Calculated properties

SrTcMnP<sub>2</sub> (No. 119) by r2SCAN → plasma frequency 3.34 eV, rms Fermi velocity 4.78 ×10⁵ m/s, resistivity times mean free path 21.8 ×10⁻¹⁶ Ω m², lowest plasma frequency 1.86 eV, highest plasma frequency 3.87 eV, resistivity times mean free path along best axis 16.6 ×10⁻¹⁶ Ω m²
MgZnGe (No. 129) by r2SCAN → plasma frequency 4.23 eV, rms Fermi velocity 7.44 ×10⁵ m/s, resistivity times mean free path 21.7 ×10⁻¹⁶ Ω m², lowest plasma frequency 3.20 eV, highest plasma frequency 4.66 eV, resistivity times mean free path along best axis 18.6 ×10⁻¹⁶ Ω m²
Ag4MgF7 (C2/m) by r2SCAN → plasma frequency 1.33 eV, rms Fermi velocity 1.62 ×10⁵ m/s, resistivity times mean free path 52.3 ×10⁻¹⁶ Ω m², lowest plasma frequency 0.19 eV, highest plasma frequency 1.94 eV, resistivity times mean free path along best axis 28.4 ×10⁻¹⁶ Ω m²
Ca<sub>2</sub>PdCu<sub>4</sub>As<sub>3</sub> (No. 115) by r2SCAN → plasma frequency 3.40 eV, rms Fermi velocity 5.76 ×10⁵ m/s, resistivity times mean free path 27.7 ×10⁻¹⁶ Ω m², lowest plasma frequency 1.66 eV, highest plasma frequency 3.99 eV, resistivity times mean free path along best axis 21.4 ×10⁻¹⁶ Ω m²